When a C atom (bonded to 3 C and Ru; one of 2 alike) of intact adsorbed Ru(EtCp)2 on amorphous HfO2 with 6.7 F per nm² (coverage 0.84 per nm²) is calculated with r2SCAN+rVV10 (remark: one small patch, and a learned potential made the glass; the surface is metastable, as it has a lower form), the C-C bond length (min) is 1.43 Å, the longest C–C bond length is 1.50 Å, the d_C-Ru is 2.17 Å and the height relative to the topmost heavy atom of the surface before adsorption is 2.2 Å. When a C atom (bonded to 2 C and N) of intact adsorbed aniline on pristine (010) facet of β-phase Ga2O3 (coverage 0.73 per nm²) is calculated with r2SCAN+rVV10 (remark: the surface is metastable, as it has a lower form), the C-C bond length (min) is 1.39 Å, the longest C–C bond length is 1.40 Å, the d_C-N is 1.45 Å and the height relative to the topmost heavy atom of the surface before adsorption is 2.1 Å.